Calculated properties

## HfTiAl2 [P4/mmm], Na substituting for Hf, 1 in 8
BEEF-vdW results
remark: doubtful: it includes the strain energy of another functional's geometry
energy of substitution: 2.09 eV

## CaPt4Al6 [P-6m2], Ge substituting for Al (5-fold site), 1 in 18
TM results
remark: doubtful: it includes the strain energy of another functional's geometry
energy of substitution: 0.61 eV

## TiMnPd14 [P4/mmm], V_Pd⁰ (site 2 of 5), 32-atom cell
GGA-PBEsol results
mean density of states in a window of roughly ±0.4 eV centred on EF: 1.106 states/eV per atom
spin polarisation near the Fermi level: 0.37 %
net spin magnetization integrated over the cell: 9.314 μB
largest local spin magnetic moment μ_spin: 3.832 μB

## PtPdGe4 [R-3m], Pd_Pt⁰, 24-atom cell, from the pure elements
BEEF-vdW results
remark: doubtful: it includes the strain energy of another functional's geometry
energy of formation: 0.32 eV

## Mg2CdHgTe4 [Amm2], V_Mg⁰, 32-atom cell, from the pure elements
PBEsol+D3(BJ) results
remark: doubtful: it includes the strain energy of another functional's geometry
energy of formation: 3.82 eV

## CaMg6VO8 [P4/mmm], neutral O vacancy (next to 5 Mg and 1 V), 32-atom cell, from the pure elements
HSE results
remark: doubtful: it includes the strain energy of another functional's geometry
energy of formation: 6.55 eV

## Ba8Mg [I4/mmm], (110) surface plane, 10.1 Å film
PET-OMat-S (machine-learned potential) results
γ_surf: 0.19 J m⁻²

## Nb5Si3 [Fmmm], Mn_Si (site 2 of 3), 1 in 12
GGA-PBEsol results
mean density of states in a window of roughly ±0.4 eV centred on EF: 0.511 states/eV per atom
spin polarisation near the Fermi level: -4.80 %
net spin magnetization integrated over the cell: 2.516 μB
largest local spin magnetic moment μ_spin: 1.944 μB

## Ga5AlSb6 [Pm], Al_Ga⁰ (site 4 of 5), 24-atom cell, from the pure elements
SevenNet-0 (machine-learned potential) results
energy of formation: -0.12 eV

## La2Au3AgAl4 [C222]
r²SCAN results
mean density of states in a window of roughly ±0.4 eV centred on EF: 0.497 states/eV per atom

## CrCoP [Pnma], (001) surface plane, 6.6 Å film
vdW-DF-C09 results
vacuum work function: 4.30 eV

## Cu2SiTe4 [I-42m], neutral Si vacancy, 35-atom cell, from the pure elements
r²SCAN+SOC results
remark: doubtful: it includes the strain energy of another functional's geometry
energy of formation: 1.38 eV